- SrAlH3 (P21/m, #11): HSE06 formation energy -0.35 eV/atom
- lithium zinc orthogermanate (Li2ZnGeO4) (I-42m, #121): HSE06 formation energy -1.93 eV/atom
- CuSe2Cl (I212121, #24): r2SCAN+rVV10 formation energy -0.36 eV/atom
- hexagonal lithium strontium orthophosphate: r2SCAN formation energy -2.90 eV/atom